First-principles data

When the dissociation of adsorbed N2O into adsorbed NO and N on CH2CHCH2-precovered Ru(0001) (2.9 CH2CHCH2 per nm²) (1.02 nm² cell) is calculated with r²SCAN+rVV10//rev-vdW-DF2 (remark: not checked against measurements), the reaction energy at infinite separation of the adsorbed species is -2.11 eV. When the reaction NHN* → NH* + N* on Rh(100) is calculated with optB88-vdW//rev-vdW-DF2 (remark: not checked against measurements), the reaction energy at infinite separation of the adsorbed species is -0.91 eV. We ran rev-vdW-DF2//r²SCAN+rVV10 on the reaction SnH2* → Sn* + H2(g) (elimination from an adsorbed fragment; the group's H leaves with one of its own H atoms) bridging neighbouring atoms of two dimers in one row (Ge and Ge) on (001)-(2×1) surface of Ge, clean away from the reaction site (2.56 nm² cell) (remark: not checked against measurements; a state with two lone dangling bonds may have a lower, spin-polarized form; the surface rearranged as it relaxed) and found that its reaction energy to the separated products is -0.08 eV, its surface reaction energy excluding product desorption is -0.15 eV and its desorption energy of the gas-phase product is 0.06 eV. We ran RPBE//rev-vdW-DF2 on AlHF(ads) → AlF(ads) + H(ads) on Al-terminated D023-ZrAl3(110) (remark: this method puts whole depositions too far uphill) and found that its reaction energy at infinite separation of the adsorbed species is 0.09 eV. When the etch step (*O)SiF3 + *Si-F → *O-*Si + SiF4(g), where the two that stay were already bonded before the step (SiF4 leaving, with a neighbour's F; once the site has reacted with 1 HF) on a-SiO2 (4.1 F/nm²) (at the Si that starts bonded to F at 1.56, F at 1.57, F at 1.57 and O at 1.61 Å, whose 1.61 Å bond breaks, 1.45 nm² cell) is calculated with HSE06-D3(BJ)//r²SCAN+rVV10 with a ωB97M-V cluster correction (remark: r2SCAN+rVV10 missed its lab check on desorption; one patch of a glass that a learned potential made; one site of one small amorphous model; the surface is metastable, as it has a lower form), the reaction energy to separated products is 3.34 eV. When the reaction Al(CH3CH(CH2)CH3)3* → Al(CH3CH(CH2)CH3)2* + CH3CH(CH2)CH3* on Al/Cu-terminated η2-CuAl(001) (axes b < c < a) is calculated with RPBE//rev-vdW-DF2 (remark: this method puts whole depositions too far uphill; a pose with a barely broken bond is lower), the reaction energy at infinite separation of the adsorbed species is -0.46 eV. We ran optB88-vdW//rev-vdW-DF2 on the reaction CCO* → CO* + C* on Ir(100) (remark: not checked against measurements) and found that its reaction energy at infinite separation of the adsorbed species is -0.95 eV. We ran optB88-vdW//rev-vdW-DF2 on the reaction CH2C(CH)O* → CHC(CH)O* + H* on Al/Ru-terminated RuAl(110) (remark: not checked against measurements) and found that its reaction energy at infinite separation of the adsorbed species is 0.49 eV. When the reaction CH3N(CH2)CH3* → CH3N(CH2)CH2* + H* on Al-terminated NiAl(100) is calculated with optB88-vdW//rev-vdW-DF2 (remark: not checked against measurements), the reaction energy at infinite separation of the adsorbed species is -0.71 eV. When the reaction AlH(N(CH3)2)2* → AlH(N(CH3)2)* + N(CH3)2* on Al-terminated Ni2Al3(10-11) is calculated with optB88-vdW//rev-vdW-DF2 (remark: this method puts whole depositions too far uphill), the reaction energy at infinite separation of the adsorbed species is 0.22 eV. We ran rev-vdW-DF2 on the surface reaction BH3(ads) + I(ads) → BH2(ads) + HI(ads) on Mo(321) bearing 6.3 preadsorbed I per nm² (1.11 nm² cell) (remark: not checked against measurements; an adsorbed state may be short-lived) and found that its reaction energy at infinite separation of the adsorbed species is 1.29 eV. When the surface step cyclo-CCCH2CHCHCHCHCH* → cyclo-CCCH2CCHCHCHCH* + H* on θ-CuAl2(101) (Al/Cu termination) is calculated with optB88-vdW//rev-vdW-DF2 (remark: not checked against measurements), the reaction energy at infinite separation of the adsorbed species is 0.88 eV.